DFT results

LuWN2 (space group P63/mmc), neutral N vacancy, N-rich
functional: r2SCAN meta-GGA
formation energy E_f: 0.33 eV

LiAgV2O4F4 (space group P2/c), point defect Vac_O^{0}, O-rich regime
functional: r2SCAN+rVV10
formation energy E_f: 3.11 eV